First-principles data

r²SCAN run on InGaZnO₄ with an amorphous structure, Ga atom (with a share of the trapped electrons; neighbours O at 1.94, 1.95 and 1.97 Å; nearest metal Zn at 2.44 Å; 1.47 Å from the defect) at an O vacancy with one H 3.4 Å away (charge -1; as H on metal; the missing O was bonded to 3 In and 1 Ga; the metals nearest to the vacant site are Ga at 1.5 Å, Zn at 1.9 Å, Ga at 2.2 Å, Zn at 3.2 Å and Ga at 3.3 Å) (remark: such values missed their lab check; a learned potential made the glass; metals trap two of the electrons, and in HSE06 such forms are almost never as stable as charge +1; the sign means little, as η is near 1) finished: quadrupole coupling C_Q of ⁷¹Ga = 15.6 MHz, field-gradient asymmetry η = 0.88
r2SCAN on HSE06 geometries run on wurtzite AlN, Mn incorporated on the Al sublattice, charge +1, spin 3/2, about Cs symmetry, nucleus: Al with 4 N at 1.87 to 1.94 Å, 3.13 Å from the atom with the most spin (remark: the isotropic part lacks core polarization) finished: isotropic ²⁷Al hyperfine coupling a = 4.77 MHz, axial ²⁷Al hyperfine coupling b (A∥ = a + 2b) = 0.83 MHz